First-principles data

Sn-containing Si(001) at +4% strain in equilibrium with a reservoir of Bi at Δμ = −0.2 eV was studied in LDA, where its chemical potential Δμ at clearing equals -0.895 eV, its mean value of the surface stress equals -0.187 N/m and its distance in chemical potential to a phase boundary equals 0.57 eV.